DFT results

According to r²SCAN, cleavage along the (101) plane of titanium nitride Ti₂N (P4₂/mnm, no. 136) (anti-rutile-type structure) (remark: this method missed its lab check; r2SCAN probably overstates the clean faces' magnetism; leaves out plastic flow and lattice trapping) has a Griffith mode-I fracture toughness (lowest over the crack front's directions) of 1.37 MPa m^0.5 and a Griffith mode-I fracture toughness (highest over the crack front's directions) of 1.38 MPa m^0.5.

At the r²SCAN level, cleavage along the (101̄0) plane of beryllium oxide BeO (P6₃mc, no. 186) (B4 structure) (remark: this method missed its lab check; leaves out plastic flow and lattice trapping) shows a Griffith mode-I fracture toughness (lowest over the crack front's directions) of 1.08 MPa m^0.5 and a Griffith mode-I fracture toughness (highest over the crack front's directions) of 1.09 MPa m^0.5.